Simulation summary

With PBE+D3(BJ), we obtain for Bi<sub>4</sub>SeS<sub>3</sub>Cl<sub>4</sub> (Pm) (remark: doubtful: the cell and its end members may not have kept one structure) an energy of mixing ΔE<sub>mix</sub> (reference states: BiSCl and BiSeCl, both in space group Pnma) of 3.731 meV/atom.
With PBE+D3(BJ), we obtain for Bi2SeSCl2 (Pmc21) (remark: doubtful: the cell and its end members may not have kept one structure) an energy of mixing ΔE<sub>mix</sub> (reference states: BiSCl and BiSeCl, both in space group Pnma) of 6.382 meV/atom.